Computed values

With r2SCAN meta-GGA, we obtain for interstitial oxygen near the 4H-SiC(1-100)/SiO2 interface (0.1 Å into amorphous SiO2 from interface 2, bonded to 1 C + 2 Si at charge +2 and to 2 Si at charge -2) (remark: one site in one model; shallow levels aren't counted; its rebonding leaves an atom further out short of a bond; its depth differs with its charge) a stable charge state in the p-type limit (EF at the top of the 4H-SiC valence band) of 1 e and a q at EF = E_CBM (4H-SiC) of -2 e.

Calculations on interstitial oxygen near the 4H-SiC(0001)/Al2O3 interface (0.4 Å into the amorphous Al2O3 from interface 2, the C face, (000-1), of 4H-SiC against Al2O3, bonded to 1 C + 2 Si at charge +2, bonded to 1 Al + 1 C at charge -2) with HSE06 hybrid DFT (remark: one site in one model; shallow levels aren't counted; includes a wider rearrangement of the stack; involves a charge that breaks a bond of the interface's own; its depth differs with its charge) yield a stable charge state in the p-type limit (EF at the top of the 4H-SiC valence band) of 2 e and a q at EF = E_CBM (4H-SiC) of -2 e.